First-principles data

Formula	Case	Method	Density of states within about 0.2 eV of the Fermi level [states/eV per atom]	Energy relative to the unstrained cell [meV/atom]	Mean in-plane stress, positive in tension [N/m]
Te₂Zr	two-dimensional crystal, both in-plane lattice constants changed by -1.5%	PBEsol	0.365	4.142	-1.002